Ge channel with an amorphous HfxZr1−xO2 (x = 0.6) dielectric; dielectric-dependent PBE0 (remark: a learned potential made the glass; this method failed its lab check); theoretical insulator gap: 5.797 eV
GaN channel with an amorphous Al0.7P0.3O1.8 dielectric; dielectric-dependent PBE0 (remark: a learned potential made the glass); theoretical insulator gap: 8.593 eV
4H-SiC channel with an amorphous Ti0.8Tb0.2O1.38N0.35 dielectric; dielectric-dependent PBE0 (remark: a learned potential made the glass; 4f levels left out); theoretical insulator gap: 3.610 eV
GaAs channel with an amorphous Si2Ta2O9 dielectric; dielectric-dependent PBE0 (remark: a learned potential made the glass; this method failed its lab check); theoretical insulator gap: 6.757 eV
amorphous Tb0.9Hf0.1O1.55 on Ga2AsP; dielectric-dependent PBE0 (remark: a learned potential made the glass; this method failed its lab check; 4f levels left out); theoretical insulator gap: 5.707 eV
amorphous Si0.9Al0.1N1.3 on 4H-SiC; dielectric-dependent PBE0 (remark: a learned potential made the glass); theoretical insulator gap: 4.741 eV
4H-SiC channel with an amorphous P0.9Hf0.1O2.45 dielectric; dielectric-dependent PBE0 (remark: a learned potential made the glass); theoretical insulator gap: 9.155 eV
InGaP2 channel with an amorphous SixHf1−xO2 (x = 0.9) dielectric; dielectric-dependent PBE0 (remark: a learned potential made the glass; this method failed its lab check); theoretical insulator gap: 9.132 eV
GaN channel with an amorphous Ca2Sm2O5 dielectric; dielectric-dependent PBE0 (remark: a learned potential made the glass; 4f levels left out); theoretical insulator gap: 4.889 eV
MoTe2 monolayer channel with an amorphous Al0.5Si0.5N1.17 dielectric; dielectric-dependent PBE0 (remark: a learned potential made the glass; this method failed its lab check); theoretical insulator gap: 4.263 eV
4H-SiC channel with an amorphous Hf0.8Si0.2O1.45N0.36 dielectric; dielectric-dependent PBE0 (remark: a learned potential made the glass); theoretical insulator gap: 5.290 eV
amorphous Ga0.7Y0.3O1.5 on GaAs; dielectric-dependent PBE0 (remark: a learned potential made the glass; this method failed its lab check); theoretical insulator gap: 5.211 eV